Computed values

An O atom (neighbours Ga at 1.93 Å (which has 5 O), In at 2.15 Å (4 O), In at 2.19 Å (6 O), In at 2.21 Å (5 O); 3.16 Å from the defect) at an O vacancy (charge +1; the missing O was bonded to 1 In, 1 Ga and 1 Zn; nearest metals In at 2.3 Å, Zn at 2.6 Å, Zn at 2.8 Å, Ga at 2.9 Å and In at 3.1 Å) in low-density a-InGaZnO4 model with ρ = 5.24 g·cm⁻³ was studied in LAK on r2SCAN geometries (remark: not checked against measurements; a learned potential made the glass; it may ionize in a larger cell; this form is never the stable one in HSE06), where its Fermi contact coupling A_iso of ¹⁷O equals -86.0 MHz, its principal ¹⁷O hyperfine coupling constant of smallest magnitude equals -78.0 MHz, its ¹⁷O hyperfine principal value (intermediate in magnitude) equals -78.0 MHz and its principal ¹⁷O HFCC (largest in magnitude) equals -101 MHz.